DFT-PBE predicts that hexagonal Ge1 W1 (space group P-6m2, #187) (remark: without LO-TO splitting) has an ω_max(Γ) of 271 cm⁻¹. DFT-PBEsol predicts that InAl2N3 (space group I-4m2) (remark: without LO-TO splitting) has an ω_max(Γ) of 714 cm⁻¹. PET-OMat-S (machine-learned potential) gives Ti4SiPd (space group P-6m2) (remark: without LO-TO splitting) an ω_max(Γ) of 341 cm⁻¹. PET-OMAD-S (machine-learned potential) gives rhombohedral Be1 Pb1 S1 Te1 (space group R3m, #160) (remark: without LO-TO splitting) an ω_max(Γ) of 584 cm⁻¹. PET-OMat-S (machine-learned potential) predicts that monoclinic Co1 Ge1 Pt1 Si1 (space group Pm, #6) (remark: without LO-TO splitting) has an ω_max(Γ) of 422 cm⁻¹. DFT-PBE predicts that orthorhombic Ta1 W2 (space group Fmmm, #69) (remark: without LO-TO splitting) has an ω_max(Γ) of 188 cm⁻¹. PET-OMAD-S (machine-learned potential) predicts that rhombohedral Ga1 In3 P3 Sb1 (space group R3m, #160) (remark: without LO-TO splitting) has an ω_max(Γ) of 306 cm⁻¹. PET-MAD-S 1.6 (machine-learned potential) predicts that orthorhombic C1 N2 Nb1 Ti2 (space group Imm2, #44) (remark: without LO-TO splitting) has an ω_max(Γ) of 623 cm⁻¹. MACE-MPA-0 (machine-learned potential) predicts that tetragonal Na1 Nd1 O2 (space group I41/amd, #141) (remark: not the ground state; without LO-TO splitting) has an ω_max(Γ) of 366 cm⁻¹. SevenNet-l3i5 (machine-learned potential) gives tetragonal Al2 Bi3 O9 Ti1 (space group P4/mmm, #123) (remark: without LO-TO splitting) an ω_max(Γ) of 697 cm⁻¹. PET-MAD-S 1.6 (machine-learned potential) gives trigonal Ca1 Hf1 S3 (space group P3m1, #156) (remark: doubtful: it relaxed to a cell whose proportions differ from the given one's by over 8%; without LO-TO splitting) an ω_max(Γ) of 350 cm⁻¹. DFT-PBEsol gives tetragonal Al1 C2 Ti1 (space group P4/mmm, #123) (remark: without LO-TO splitting) an ω_max(Γ) of 599 cm⁻¹.